Computed values

Calculations on an O atom (bonded to 2 In, 1 Ga and 1 Zn; 3.57 Å from the defect) at an O vacancy with one H 2.9 Å away (charge -1; as H on metal; the missing O was bonded to 3 In; the metals nearest to the vacant site are In at 1.9 Å, In at 1.9 Å, In at 2.0 Å, Zn at 2.9 Å and Ga at 3.5 Å) in a-InGaZnO4 obtained at a quenching rate of 3 K ps⁻¹ with r2SCAN meta-GGA (remark: not checked against measurements; a learned potential made the glass; metals trap two of the electrons, and in HSE06 such forms are almost never as stable as charge +1; includes a lasting rearrangement of the glass; without the cell's charged background, about 0.2 eV higher per unit of positive charge; with the core hole its sign may differ) yield a ΔEB(O 1s, initial state) with respect to the pristine-film O average of 0.16 eV and a ΔEB(O 1s, initial state) with respect to the same site in the defect-free cell of -0.01 eV.

With r2SCAN meta-GGA, we obtain for scandium at the ruthenium position (Sc_Ru) in RuAl (Pm-3m, No. 221) (chemical potentials bounded by the elemental phases or spontaneous vacancy formation, competing compounds not considered) (remark: not checked against measurements) a defect formation energy of dissolved Sc, Ru-rich chemical potentials, bulk Sc reference of 0.24 eV and a defect formation energy of dissolved Sc, Al-rich chemical potentials, bulk Sc reference of -1.19 eV.

Calculations on Ir(CH2CHCH2)(CO)3* dissociation into Ir(CO)3* and CH2CHCH2* on Ir(111) with 5.6 preadsorbed CO per nm² (A = 1.61 nm²) with r²SCAN+rVV10//rev-vdW-DF2 (remark: the same calculation in rev-vdW-DF2 missed its lab check on clean surfaces' barriers; the barrier may be far too high, as the path may not begin at the reactant's lowest pose) yield a transition-state energy relative to the gas-phase reactant of -2.74 eV and a transition-state energy relative to that on the clean surface, both referenced to the gas phase of 1.27 eV.

Calculations on a complex of manganese at the gallium position and a nitrogen self-interstitial (Mn_Ga–N_i) in hexagonal GaN (charge -1, spin 2, about Cs symmetry, nucleus: Ga with 4 N at 1.91 to 1.97 Å, 3.26 Å from the atom with the most spin) with HSE06 hybrid DFT (remark: the isotropic part lacks core polarization) yield an A_iso(⁶⁹Ga) of 7.12 MHz and a b(⁶⁹Ga) (axial hf term, A∥ = a + 2b) of 0.68 MHz.

With CCSD(T) with measured sublimation enthalpies and rev-vdW-DF2's formation energy of the solid, we obtain for the reaction MoF6(g) + 14 SiHCl3(g) → MoSi2(s) + 21/2 SiCl4(g) + 3/2 SiF4(g) + 7 H2(g) an enthalpy change of the reaction at 298 K of -10.72 eV.

With DFT (PBEsol), we obtain for a single Fe adatom at a close-packed step of Cu(100) (remark: the same calculation in r2SCAN+rVV10 missed its lab check on metal adatoms) an atomic adsorption energy at the ascending step edge, relative to the free atom (negative if bound) of -4.104 eV.

With LDA on r²SCAN+rVV10 geometries, we obtain for a vacuum-separated Hf0.5Zr0.5O2 (100) slab containing 6 cation planes and constructed from the non-centrosymmetric orthorhombic structure (space group Pca2_1) (P along c, Hf/Zr alternating planes, 1×2, bare, 1×Mg_Hf and 1×V_O per 51 Å² cell, dopants in cation layer 2 from the undoped film's lower-vacuum-level face) (remark: the same calculation in r2SCAN+rVV10 missed its lab check; the doped film is only metastable with the dopants in the middle; includes a rearrangement of a face with the dopants in the middle) a ΔE_seg from the slab center, negative if favorable of -0.721 eV per Mg.

Calculations on the reaction TaCp(CO)4* → TaCp(CO)3* + CO* on N-terminated ε-TaN(10-11) with r²SCAN+rVV10//rev-vdW-DF2 (remark: this method puts whole depositions too far uphill) yield a ΔE_rxn (species adsorbed separately) of -2.57 eV.

Calculations on Cl solute at the coincidence interface between Ru(0001) and Ti(0001) (one impurity atom per 1.01 nm², near-coincidence match of 16:13 surface cells, in-plane rotation 13.9°, misfit accommodated by straining the titanium 2.2% and 2.2%) with RPBE (remark: not checked against measurements; an idealized interface, with no sites tried inside the Ti; a lower structure may exist; a lower, rearranged form isn't counted) yield an energy change on moving the solute from a substitutional site in bulk Ru to the most stable segregation site of -1.69 eV.

Calculations on the reaction Sr-O + HF → Sr-F + H-O of one molecule with one Sr-O bond in non-crystalline SrTiO3 (one 2.59-Å bond chosen as typical, the Sr under attack bonded to 7 O, the departing O to 1 Ti and 3 Sr at 106°, 110° and 118° to that bond, in the reacted structure) with r²SCAN+rVV10 (remark: a learned potential made the glass; other bonds change too; the molecule falls apart with no barrier; the attacked bond doesn't fully break) yield a q_Bader(attacked Sr) of 1.63 e, a Bader effective charge of the departing O atom of -1.38 e, a Bader charge on the F atom of the molecule of -0.85 e and a transferred-H Bader charge of 0.62 e.

Calculations on Si on Hf's site near the interface of amorphous HfO2 on amorphous InGaZn4O7 (1.0 Å into the amorphous HfO2 from interface 1, at a site bonded to 7 O, Fermi level at the VBM of amorphous InGaZn4O7, against Si and hcp Hf) with HISS (remark: one site in one model; includes a wider rearrangement of the stack; a hybrid's energy for a metal is a doubtful reference; not checked against measurements) yield a formation energy, charge state 0 of 2.23 eV.

Calculations on a complex of tantalum at the hafnium position and hydrogen in an interstitial position (Ta_Hf–H_i) in ordered Hf0.5Zr0.5O2 (Pc, No. 7) (polar orthorhombic phase, alternating Hf/Zr (001) layers, charge state +1, S = 1/2, approximately C1 symmetry) with DD-PBE0 on HSE06 geometries (remark: this charge is never the stable one) yield a total hydrogen spin population of 0.02 electrons, a total hafnium spin population of 0.02 electrons, a total oxygen spin population of 0.22 electrons, a total tantalum spin population of 0.67 electrons and a total zirconium spin population of 0.07 electrons.

Calculations on the reaction Zr(CH3O)(MeCp)2* → Zr(CH3O)(MeCp)* + (MeCp)* on Si-terminated ZrSi2(021) (axes c < a < b) with rev-vdW-DF2 (remark: this method missed its lab check; a much lower path may exist) yield an activation energy from the adsorbed reactant of 1.13 eV.

Calculations on gaseous Mo(NtBu)2Me2 (name: bis(tert-butylimido)dimethylmolybdenum) with binary-encounter-Bethe (BEB) theory on G0W0 levels//ωB97X-D3(BJ) (remark: not checked against measurements) yield a maximum total EI cross section of 40.8 Å² and an electron ionization (EI) cross-section peak energy of 72 eV.

With LAK on r²SCAN geometries, we obtain for a Zn atom (bonded to 4 O; 3.46 Å from the defect) at interstitial H (charge +1; as a hydroxyl; nearest metals Zn at 2.2 Å, Zn at 2.4 Å, Zn at 2.4 Å, Zn at 2.5 Å and Zn at 3.2 Å) in non-crystalline In–Ga–Zn oxide with [In]:[Ga]:[Zn] = 2:1:3 (remark: such values missed their lab check; a learned potential made the glass; includes a lasting rearrangement of the glass) a zinc-67 quadrupolar coupling C_Q of -14.5 MHz.

Calculations on osmium at the zinc position (Os_Zn) in wurtzite ZnO (charge +3, spin 1/2, about Cs symmetry, nucleus: O with 1 Os at 1.79 Å and 2 Zn at 2.16 Å, 1.79 Å from the atom with the most spin) with DD-PBE0 on HSE06 geometries yield a ¹⁷O isotropic hyperfine coupling constant of -10.8 MHz, an A_dip(¹⁷O) (A∥ = A_iso + 2A_dip) of -24.7 MHz, a quadrupolar coupling constant χ of oxygen-17 of 4.25 MHz and a net unpaired spin inside the atomic Voronoi polyhedron of 0.139 electrons.